r²SCAN predicts that the MgFeIr2 (1 1 0) surface (Fm-3m) (film 6.4 angstroms in thickness) has a net magnetization of 1.0 μB per atom.
r²SCAN predicts that Ba2UMnO6 (Fm-3m) has a net magnetization of 0.5 μB per atom.
r²SCAN gives the (10-10) surface of GdAgSi (P-62m) (18.1 Å film) a net magnetization of 2.4 μB per atom.
BEEF-vdW predicts that Fe2PtNi6 (C2/m) has a net magnetization of 1.1 μB per atom.